DFT results

r2SCAN predicts that Mn4SiB2 [Cmmm] has a shear modulus G of 99 GPa and an E of 231 GPa.
r2SCAN+U predicts that Mg₄V₃O₇ [C2/m] has a shear modulus G of 122 GPa and an E of 296 GPa.